When the initial uptake of tetrakis(tert-butoxo)hafnium after the inhibitor 3-hexyne (100 Pa; a layer with a one-molecule gap in each cell wherever it stays) on Cu(111) (clean) vs. a-HfO₂ (6.7 OH nm⁻²) (under 10 Pa of precursor) is calculated with transition-state theory on optB88-vdW//r²SCAN+rVV10 (no better than guessing on published processes) (remark: r2SCAN+rVV10 missed its lab check on sticking probabilities; first steps on ideal surfaces, not a film's selectivity; one patch of a glass that a learned potential made; the limits are for a further step that takes 1 s or no time; this approach missed its lab check on selectivity; uptake on Cu(111) is rough), the lower limit of log10 of the uptake rate on Cu(111) over that on HfO2 (250 °C) is -4.0, the lower limit of log10 of the uptake rate on Cu(111) over that on HfO2 (350 °C) is -6.5, the upper limit of log10 of the uptake rate on Cu(111) over that on HfO2 (250 °C) is -1.0 and the upper limit of log10 of the uptake rate on Cu(111) over that on HfO2 (350 °C) is -2.1.